Simulation summary

## SiHCl₃ adsorbed on the β-Si₃N₄(0001) surface bearing 6.0 F and 6.0 NH groups per nm², associative (non-dissociative) adsorption at 0.67 nm⁻²
RPBE-D3//r2SCAN+rVV10 results
remark: not checked against measurements
Ead (negative values indicate attraction to the surface): -0.38 eV

## MoSi₂ (I4/mmm, #139), point defect Ir_Si
r2SCAN + defect scattering theory results
remark: not checked against measurements; only the initial slope, as a whole at.% may add far less
direction-averaged residual resistivity per atomic percent in the dilute limit: 409 μΩ cm per at.%
dilute-limit defect resistivity per at.% for current along a: 456 μΩ cm per at.%
out-of-plane (c-axis) residual resistivity per at.%, dilute limit: 315 μΩ cm per at.%

## a-InGaZnO₄ (6.9 OH/nm²), bis(ethylcyclopentadienyl)ruthenium adsorbed on a full inhibitor layer of (dimethylamino)trimethylsilane (bound by SiMe3(NMe2) + H* → SiC3H9* + C2H7N; 3.4 per nm²), less one molecule per cell,, supercell area of 1.16 nm²
transition-state theory on r2SCAN+rVV10 results
remark: not checked against measurements; one patch of a glass that a learned potential made; the slab has a lower form; with estimated vibrations
Arrhenius activation energy for molecular desorption (250 °C): 0.62 eV
base-10 logarithm of the Arrhenius A factor for non-dissociative desorption in s⁻¹ at 250 °C: 18.2
150 °C rate constant for desorption as the intact molecule, as log10(k/s⁻¹): 10.8
250 °C rate constant for desorption as the intact molecule, as log10(k/s⁻¹): 12.3

## a-In-Ga-Zn-O (In:Ga:Zn = 1:1:4) containing an H_i defect, site-averaged value
HSE06 (relaxed in HSE06) results
remark: a learned potential made the glass; not checked against measurements; in r2SCAN it would probably ionise first at some sites
lowest saddle-point energy relative to the initial site for one H hop between metals, q = -1: 0.72 eV

## oxidative addition Ir(acac)(cod)(g) + H₂(g) → IrH₂(acac)(cod)(g), acac: acetylacetonate, cod: 1,5-cyclooctadiene
PW6B95-D3(BJ)//ωB97X-D3(BJ) results
remark: the same calculation in ωB97M-V missed its lab check on transition metals' reaction enthalpies
H(products) − H(reactants) at 298 K: 10.6 kJ mol⁻¹

## reactant complex of the gas-phase protolysis Al(CH3CH(CH3)O)(CH3)2 + HCOOH → Al(HCOO)(CH3)2 + CH3CH(CH3)OH, 2S+1 = 1
ωB97X-D3(BJ) results
scissile Al–O bond distance: 1.75 Å
MBO of the Al–O bond that breaks in the reaction: 0.96
scissile H–O bond distance: 0.99 Å
MBO of the H–O bond that breaks in the reaction: 0.88
Al-O internuclear distance for the bond formed in going from reactants to products: 2.08 Å
Mayer bond index of the Al-O bond that the reaction creates: 0.35

## the reaction 2 [AlI3]2(g) + 1/2 [ScI3]2(g) + 6 H2(g) → Al3Sc(s) + AlI3(g) + 12 HI(g)
ωB97M(2) with measured sublimation enthalpies and rev-vdW-DF2's formation energy of the solid results
remark: the same calculation in ωB97M-V missed its lab check
ΔHr at 298 K: 13.81 eV

## amorphous In-Zn oxide (In:Zn = 1:3), O atom (bonded to 3 In and 1 Zn; 3.63 Å from the defect) at an O vacancy (charge +2; the missing O was bonded to 1 In and 4 Zn; nearest metals Zn at 2.0 Å, Zn at 2.0 Å, In at 2.3 Å, Zn at 2.8 Å and Zn at 2.9 Å)
HSE06 on r2SCAN geometries results
remark: such values missed their lab check; a learned potential made the glass; the sign means little, as η is near 1
¹⁷O C_Q: 1.76 MHz

## amorphous Al2O3 with 7.2 OH per nm², reaction SnCl4 → SnCl3* + Cl*, 1.11 nm² cell, gas at 10 Pa
transition-state theory on optB88-vdW//r2SCAN+rVV10 results
remark: r2SCAN+rVV10 missed its lab check on sticking probabilities; one patch of a glass that a learned potential made; other bonds change too; the product can fall back, so it assumes a further step that takes 1 s; the slab has a lower form; with estimated vibrations
log10 of the net turnover frequency in s⁻¹ at 150 °C, neglecting competing reactions: -5.7
log10 of the net turnover frequency in s⁻¹ at 250 °C, neglecting competing reactions: -5.4
log10 of the net turnover frequency in s⁻¹ at 350 °C, neglecting competing reactions: -6.8
log10 of the net turnover frequency in s⁻¹ at 450 °C, neglecting competing reactions: -8.0

## reaction MoH2Cp2* → MoH2(cyclo[CCHCHCHCH])(Cp)* + H* on Mo(110) precovered with 11.4 O per nm², A = 1.75 nm²
rev-vdW-DF2 results
remark: this method missed its lab check on clean surfaces' barriers; the layer has a lower arrangement that the search missed; the barrier may be far too high, as the path may not begin at the reactant's lowest pose; the layer rearranges into a higher form than its reference, and a lower one may exist
reaction barrier measured from the adsorbed reactant: 1.38 eV
ETS − E(gas-phase reactant): -0.60 eV

## loss of H⁺ from [Cd(C₃H₄N₂)(H₂O)₅]²⁺ to form [Cd(C₃H₃N₂)(H₂O)₅]⁺ in aqueous solution, ligand, in any protonation state: pyrazole
ωB97M-V/C-PCM//B3LYP-D4 with no outer waters and a literature proton hydration energy results
remark: the same calculation in ωB97M-V/SMD missed its lab check
ionisation constant pKa at 25 °C: 6.6

## monoclinic P21/c phase of ZrO₂ with 6.25 cat.% La, a compensating O-vacancy site fraction of 1.56% and an uncompensated one of 3.12%, unstressed, disorder represented by a single Zr₃₀La₂O₆₁ quasirandom cell
PBEsol results
remark: not checked against measurements
minimum pseudocubic lattice parameter: 5.135 Å
intermediate pseudocubic lattice parameter: 5.244 Å
longest pseudocubic lattice constant: 5.290 Å

## gas-phase dissociation SiMe2(OH)2 → SiMe2(OH) + OH
CCSD(T)//ωB97X-D3(BJ) results
remark: not checked against measurements
bond dissociation energy at 0 K: 5.78 eV

## Cl⁺ fragment ion production via e⁻ + PCl₅ → PCl₄ + Cl⁺ + 2e⁻ in the gas phase
CCSD(T)//ωB97X-D3(BJ) results
remark: not checked against measurements
0 K thermochemical threshold energy: 15.28 eV

## interstitial O in a heterostructure of monoclinic HfO₂(010) between TiN(001) electrodes, 9.4×10¹³ defects/cm² in monoclinic HfO₂, 4.1 Å from the electrode's outermost atomic layer at interface 1
HSE06 results
remark: one site in one model; includes another atom's leaving its site; includes a wider rearrangement of the stack; only one void was searched; not checked against measurements
E_f at the electrode's EF (O₂ molecule reference): -6.06 eV

## zinc-blende ZnSe (F-43m), interstitial Li, in the growth that favours it most, with chemical potentials relative to the elements of -1.29 eV for Li
r2SCAN with HSE06 band edges + a hydrogenic model with r2SCAN's band mass results
remark: a lower state may be missing; not checked against measurements
formation energy at the VBM for charge state 0: 1.52 eV

## non-crystalline In-Ga oxide of metal composition In:Ga = 3:1, In atom (bonded to 4 O; to 5 O without the defect; 2.02 Å from the defect) at an O vacancy (charge 0; the missing O was bonded to 2 In and 1 Ga; nearest metals Ga at 1.6 Å, In at 2.0 Å, In at 2.2 Å, Ga at 3.0 Å and In at 3.5 Å)
LAK on r2SCAN geometries results
remark: such values missed their lab check, which had only other elements; a learned potential made the glass
¹¹⁵In NMR quadrupolar coupling parameter C_Q: 115 MHz

## zinc-blende InAs (F-43m), Ca on In's site, charge -1, no free-carrier scattering, 1e20 defects/cm³
HSE06 (partly with r2SCAN force constants) + T-matrix and Boltzmann transport results
remark: the same calculation in r2SCAN missed its lab check on dopants that give free carriers; the defect's scattering is probably a little low
average inverse relaxation time for phonon-defect scattering at 0.5 THz (force-constant change ΔK only): 0.32 ns⁻¹
average inverse relaxation time for phonon-defect scattering at 1 THz (force-constant change ΔK only): 25 ns⁻¹
average inverse relaxation time for phonon-defect scattering at 1.5 THz (force-constant change ΔK only): 76 ns⁻¹
average inverse relaxation time for phonon-defect scattering at 2 THz (force-constant change ΔK only): 38 ns⁻¹

## a-In-Ga-Zn-O (In:Ga:Zn = 3:2:1) containing an H_i defect, model 3 (174 atoms/cell), Fermi level at EC, reservoir ½H₂
HISS results
remark: a learned potential made the glass; not checked against measurements; includes a lasting rearrangement of the glass
formation energy of a hydroxyl with two nearby trapped electrons at the most stable site in charge state -1: 0.53 eV

## bare Ru(0001), C atom (in C2H6NSi; bonded to 3 H and N; one of 2 alike) of reacted SiH3(NMe2) (split into C2H6NSi (on Ru) and 3 × H (on Ru)), coverage 0.99 per nm²
PBEsol ΔSCF on r2SCAN+rVV10 geometries results
remark: not checked against measurements; other products may be lower; the hole is probably overscreened in this small cell; a charge-transfer final state, so the main line may lie higher
core-level C 1s binding-energy shift (relative to C bonded to 3 H and N in gaseous SiH3(NMe2), after adding the adsorbate-free surface's work function): -0.65 eV

## amorphous gallium zinc oxide (Ga:Zn = 1:5 in atomic ratio) with interstitial hydrogen
r2SCAN + transition-state theory results
remark: a learned potential made the glass; the activation energy is too high, to judge by measurements
std. dev. over samples of the defect's diffusion activation energy, q = +1, 100–400 °C: 0.18 eV

## bare rutile-phase SnO₂(110) slab, reaction Sn(acnac)* + Hacnac(g) → Sn(acnac)2* + H* (on O) (acnac = 4-iminopent-2-en-2-olate) at a top Sn atom (originally bonded to 5 O), cell area 1.29 nm²
HSE06-D3(BJ)//r2SCAN+rVV10 results
remark: not checked against measurements; a state may be metastable; sensitive to the slab's thickness
reaction energy of ligand uptake: 0.05 eV

## (2×1) Si(100) with one hydrogen atom chemisorbed on each atom of the surface dimers, etch step (*Si)2(*SiH)SiH + H(g) → (*Si)2SiH2 + *SiH• (H• breaking the Si-Si dimer bond; biaxially strained by -2%), in-plane cell area of 1.14 nm²
rev-vdW-DF2//r2SCAN+rVV10 results
remark: not checked against measurements
energy of the product state with respect to the non-interacting reactants: -1.31 eV

## wurtzite AlN containing 16.7 at.% gadolinium relative to total cations, (0001) growth plane, -1% biaxial strain, disorder represented by a single quasi-random Al₄₀Gd₈N₄₈ supercell
r2SCAN results
remark: not checked against measurements
static k value perpendicular to the c-axis at fixed strain: 9.31
ε33^S (static): 11.22